{"compound": "GdPtSi", "space_group": "I41md", "method": "DFT-r2SCAN", "computed energy band gap [eV]": 0.0}